First-principles data

When p-type conduction in orthorhombic AlBa3Sb3 (No. 64) is calculated with HSE06 + spin-orbit coupling, the thermopower at 300 K for a doping level of 1e+18 cm⁻³ is 467 uV/K, the thermopower at 300 K for a doping level of 1e+19 cm⁻³ is 279 uV/K, the thermopower at 300 K for a doping level of 1e+20 cm⁻³ is 133 uV/K and the thermopower at 300 K for a doping level of 1e+21 cm⁻³ is 37 uV/K.
When p-type conduction in tetragonal CaO6Sr2W (No. 87) is calculated with r2SCAN + spin-orbit coupling, the thermopower at 300 K for a doping level of 1e+18 cm⁻³ is 809 uV/K, the thermopower at 300 K for a doping level of 1e+19 cm⁻³ is 611 uV/K, the thermopower at 300 K for a doping level of 1e+20 cm⁻³ is 413 uV/K and the thermopower at 300 K for a doping level of 1e+21 cm⁻³ is 214 uV/K.
When free carriers (electrons) in monoclinic Ga4O15Sr6Y2 (No. 5) is calculated with HSE06 + spin-orbit coupling, the thermopower at 300 K for a doping level of 1e+18 cm⁻³ is -378 uV/K, the thermopower at 300 K for a doping level of 1e+19 cm⁻³ is -190 uV/K and the thermopower at 300 K for a doping level of 1e+20 cm⁻³ is -57 uV/K.
We ran r2SCAN + spin-orbit coupling on p-type conduction in monoclinic O6Sc3Y (No. 11) and found that its thermopower at 300 K for a doping level of 1e+18 cm⁻³ is 564 uV/K, its thermopower at 300 K for a doping level of 1e+19 cm⁻³ is 367 uV/K, its thermopower at 300 K for a doping level of 1e+20 cm⁻³ is 180 uV/K and its thermopower at 300 K for a doping level of 1e+21 cm⁻³ is 39 uV/K.
We ran r2SCAN + spin-orbit coupling on free carriers (electrons) in triclinic MgMo3S4 (No. 2) (remark: The undoped crystal's own electrons and holes change the coefficient by 10 μV/K or more up to 10¹⁸ per cm³ at 900 K, and the second set's often at heavier doping and lower temperature too. Those values hang on the gap, and on giving electrons and holes the same relaxation time. r2SCAN usually makes a gap too narrow. HSE06 gives these bands a gap of 1.89 eV) and found that its thermopower at 300 K for a doping level of 1e+18 cm⁻³ is -610 uV/K, its thermopower at 300 K for a doping level of 1e+19 cm⁻³ is -414 uV/K, its thermopower at 300 K for a doping level of 1e+20 cm⁻³ is -229 uV/K and its thermopower at 300 K for a doping level of 1e+21 cm⁻³ is -77 uV/K.
When free carriers (electrons) in chalcopyrite GeN2Zn is calculated with HSE06 + spin-orbit coupling, the thermopower at 300 K for a doping level of 1e+18 cm⁻³ is -295 uV/K, the thermopower at 300 K for a doping level of 1e+19 cm⁻³ is -122 uV/K and the thermopower at 300 K for a doping level of 1e+20 cm⁻³ is -32 uV/K.
We ran r2SCAN + spin-orbit coupling on p-type conduction in cubic AgBa2Bi (No. 225) (remark: The undoped crystal's own electrons and holes change the coefficient by 10 μV/K or more up to 10¹⁸ per cm³ at 300 K, up to 10¹⁹ at 600 K and up to 10²⁰ at 900 K, and the second set's often at heavier doping and lower temperature too. Those values, of which some even have their sign reversed, hang on the gap, and on giving electrons and holes the same relaxation time. r2SCAN usually makes a gap too narrow. HSE06 gives these bands a gap of 0.23 eV) and found that its thermopower at 300 K for a doping level of 1e+18 cm⁻³ is 395 uV/K, its thermopower at 300 K for a doping level of 1e+19 cm⁻³ is 292 uV/K, its thermopower at 300 K for a doping level of 1e+20 cm⁻³ is 118 uV/K and its thermopower at 300 K for a doping level of 1e+21 cm⁻³ is 50 uV/K.
We ran r2SCAN + spin-orbit coupling on free carriers (electrons) in monoclinic As2BaP (No. 12) (remark: The undoped crystal's own electrons and holes change the coefficient by 10 μV/K or more up to 10¹⁸ per cm³ at 600 K and up to 10¹⁹ at 900 K, and the second set's often at heavier doping and lower temperature too. Those values hang on the gap, and on giving electrons and holes the same relaxation time. r2SCAN usually makes a gap too narrow. HSE06 gives these bands a gap of 0.91 eV) and found that its thermopower at 300 K for a doping level of 1e+18 cm⁻³ is -443 uV/K, its thermopower at 300 K for a doping level of 1e+19 cm⁻³ is -248 uV/K, its thermopower at 300 K for a doping level of 1e+20 cm⁻³ is -80 uV/K and its thermopower at 300 K for a doping level of 1e+21 cm⁻³ is -37 uV/K.
When free carriers (electrons) in triclinic I2PdTe (No. 2) is calculated with r2SCAN + spin-orbit coupling (remark: The undoped crystal's own electrons and holes change the coefficient by 10 μV/K or more up to 10¹⁸ per cm³ at 300 K, up to 10¹⁹ at 600 K and up to 10²⁰ at 900 K, and the second set's often at heavier doping and lower temperature too. Those values hang on the gap, and on giving electrons and holes the same relaxation time. r2SCAN usually makes a gap too narrow. HSE06 gives these bands a gap of 0.49 eV), the thermopower at 300 K for a doping level of 1e+18 cm⁻³ is -326 uV/K, the thermopower at 300 K for a doping level of 1e+19 cm⁻³ is -254 uV/K, the thermopower at 300 K for a doping level of 1e+20 cm⁻³ is -97 uV/K and the thermopower at 300 K for a doping level of 1e+21 cm⁻³ is -49 uV/K.
We ran r2SCAN + spin-orbit coupling on p-type conduction in rocksalt SeSr (No. 225) and found that its thermopower at 300 K for a doping level of 1e+18 cm⁻³ is 503 uV/K, its thermopower at 300 K for a doping level of 1e+19 cm⁻³ is 307 uV/K, its thermopower at 300 K for a doping level of 1e+20 cm⁻³ is 132 uV/K and its thermopower at 300 K for a doping level of 1e+21 cm⁻³ is 40 uV/K.
When holes in KLi6TaO6 (R-3m) is calculated with HSE06 + spin-orbit coupling, the thermopower at 300 K for a doping level of 1e+18 cm⁻³ is 584 uV/K, the thermopower at 300 K for a doping level of 1e+19 cm⁻³ is 386 uV/K, the thermopower at 300 K for a doping level of 1e+20 cm⁻³ is 197 uV/K and the thermopower at 300 K for a doping level of 1e+21 cm⁻³ is 82 uV/K.
We ran HSE06 + spin-orbit coupling on p-type conduction in orthorhombic BiInTe (No. 62) and found that its thermopower at 300 K for a doping level of 1e+18 cm⁻³ is 455 uV/K, its thermopower at 300 K for a doping level of 1e+19 cm⁻³ is 261 uV/K, its thermopower at 300 K for a doping level of 1e+20 cm⁻³ is 108 uV/K and its thermopower at 300 K for a doping level of 1e+21 cm⁻³ is 29 uV/K.